DFT results

r²SCAN run on monoclinic LiYO2 [P21/c], (110) surface finished: surface energy per unit area = 0.97 J m⁻²
r²SCAN run on Na₆TeO₆ [P2₁/c, no. 14] finished: net magnetization = 0.00 Bohr magnetons per atom